When rhombohedral nickel(II) oxide (NiO) [R3̄m, #166] (biaxially strained by +1.5% in the (0001) plane) is calculated with AM05, the magnetic moment is 0.0 μB/atom.

When VNbO4 [P-4m2] is calculated with GGA-PBE, the density is 5.605 g/cm³, the mean distance to the nearest neighbour is 1.971 Å, the lattice constant a is 3.454 Å, the lattice constant c is 5.162 Å and the mean distance from the V site to its 4 nearest neighbours is 1.985 Å.

When orthorhombic MnCo₂Ni [Pmm2, #25] is calculated with PET-OMat-S (machine-learned potential), the lowest optical phonon at the zone centre (negative if imaginary) is 143.9 cm⁻¹.

We ran GGA-PBEsol on monoclinic WMo₃ [P2/m, #10] (biaxially strained by -0.75% in the (001) plane) and found that its density of states within about 0.2 eV of the Fermi level is 0.581 states/eV per atom, its energy relative to the unstrained cell is 2.802 meV/atom and its mean in-plane stress, positive in tension is -3.730 GPa.

We ran GLLB-SC on rhombohedral Ge₃Si₃N₈ [R3, #146] (biaxially strained by -1.5% in the (0001) plane) and found that its electron effective mass is 0.35 m_e.

We ran PBE+D3(BJ) on trigonal InGa₃TeSe₃ [P3m1, #156] and found that its volume is 27 Å³/atom.

When tetragonal NaLiLa₂Se₄ [P4/mmm, #123] is calculated with PET-OMAD-S (machine-learned potential), the volume is 27 Å³/atom.

We ran DFT-LDA on RbCaHfNbO6 [F-43m] (on the lattice of KCaHfNbO6) (remark: doubtful) and found that its hole mass (harmonic mean over directions) is 1.305 m_e.